DFT results

HSE06 + spin-orbit coupling run on AgAuP3 (C2/m) finished: Seebeck coefficient S of the undoped material at 300 K along the principal axis of lowest conductivity = 503 uV/K, Seebeck coefficient S of the undoped material at 600 K along the principal axis of lowest conductivity = 172 uV/K, Seebeck coefficient S of the undoped material at 900 K along the principal axis of lowest conductivity = 41 uV/K